Formula & Symmetry & System & Theory & Result \\
\hline
cubic palladium diselenide & Fd-3m, cubic & - & rVV10 & density of states within about 0.4 eV of the Fermi level 0.356 states/eV per atom; energy relative to the Pnnm structure 39.16 meV/atom \\
monoclinic Cu$_4$AlInS$_6$ & Cm, monoclinic & [001] axis strained uniaxially by +2% & rev-vdW-DF2 & density of states within about 0.4 eV of the Fermi level 0.531 states/eV per atom \\
orthorhombic BaCoBi$_2$ & Cmcm, orthorhombic & without spin polarization & DFT (PBEsol) & density of states within about 0.4 eV of the Fermi level 0.773 states/eV per atom; energy relative to the ferromagnetic start 4.05 meV per Co atom \\
TaWRh4Ni2 & C2 & - & GAM & density of states within about 0.4 eV of the Fermi level 0.673 states/eV per atom \\